Computed values

According to DFT-HSE06, the (H(i)–C(Si)) defect complex in diamond cubic silicon in Fd-3m (charge 0, spin 1/2, about C3v symmetry, nucleus: Si with 1 H at 2.14 Å and 3 Si at 2.31 Å, with the most spin) has a Voronoi atomic spin population ρ of 0.444 electrons, an atomic s spin population ρs (PAW sphere) of 0.017 electrons, a p-orbital spin population in the atom's PAW sphere of 0.195 electrons and a d contribution to the site's PAW-sphere spin magnetisation of -0.001 electrons.